Calculated properties

* Ga2Zn3O6 (R3m, no. 160): DFT-PBE formation enthalpy -1.59 eV/atom
* Ni3Pt3Fe2 (P-4m2, no. 115), (001) plane strained biaxially by -3%: DFT (r2SCAN) density of electronic states g(E) within roughly 0.2 eV on either side of the Fermi level 0.604 states/eV per atom, degree of spin polarisation around EF -52.70 %, largest single-site spin moment (m_max) 3.299 μ_B